An H atom (of a hydroxyl; nearest O at 0.977 and 1.97 Å; its O has In at 2.08 Å (which has 4 O), In at 2.18 Å (6 O)) at interstitial H (charge -1; as a hydroxyl; nearest metals In at 2.6 Å, Zn at 2.7 Å, In at 2.7 Å, Ga at 3.0 Å and Ga at 3.1 Å) in low-density a-InGaZnO4 model with ρ = 4.75 g·cm⁻³ was studied in HSE06 on r2SCAN geometries (remark: such values missed their lab check, which had only other elements; a learned potential made the glass; metals trap two of the electrons, and in HSE06 such forms are almost never as stable as charge +1), where its quadrupolar coupling C_Q(²H) equals 0.258 MHz and its quadrupole asymmetry parameter η equals 0.07.